Simulation summary

| Crystal | System | Method | Remark | ⁶⁷Zn quadrupole coupling constant (C_Q) [MHz] |
|---|---|---|---|---|
| amorphous InGaZnO4 (cooled at 3 K/ps) | Zn atom (bonded to 5 O; 2.90 Å from the defect) at an O vacancy holding two H (charge +2; as one H on metal and a hydroxyl; the missing O was bonded to 1 In, 1 Ga and 1 Zn; nearest metals In at 2.0 Å, Ga at 2.0 Å, Zn at 2.5 Å, Zn at 2.9 Å and Ga at 2.9 Å) | LAK on r2SCAN geometries | such values missed their lab check; a learned potential made the glass | -15.7 |